Computed values

Al<sub>2</sub>InGaTeSeS<sub>2</sub> in Pm | AM05 (remark: doubtful: the cell and its end members may not have kept one structure) | energy of mixing from In3GaTeSeS2 and Al3GaTeSeS2 in the Pm structure 5.184 meV/atom
Ti<sub>4</sub>Nb<sub>3</sub> in I4/mmm, (001) surface, 11.1 Å thick layer | HSE | density of states within about 0.2 eV of the Fermi level 1.376 states/eV per atom
Cs<sub>2</sub>TlVF<sub>6</sub>, (110) slab, around 13 Å in thickness | GGA-PBEsol | density of states within about 0.2 eV of the Fermi level 0.704 states/eV per atom | spin polarisation near the Fermi level 100 % | largest spin moment on one atom 1.704 μB
Zr2IrPtSi2 in Pmn21, (100) surface, 5.8 Å film | GGA-PBEsol | density of states within about 0.2 eV of the Fermi level 0.868 states/eV per atom
Ni<sub>7</sub>PdAu<sub>6</sub>Al<sub>2</sub> in C2 | r²SCAN | formation energy -0.13 eV/atom
rhombohedral Y<sub>2</sub>Fe<sub>17</sub>, neutral Y vacancy, yttrium-rich, 38 atoms/cell | N12 (remark: doubtful: it includes the strain energy of another functional's geometry) | formation energy 5.94 eV
Cd<sub>3</sub>SnSe<sub>4</sub> in I-42m | AM05 | calculated smallest direct gap 1.669 eV
V<sub>4</sub>GaGe in P4/mmm, Sn-for-Ge substitution, 1 of 4 replaced | r2SCAN+SOC | density of states within about 0.4 eV of the Fermi level 0.713 states/eV per atom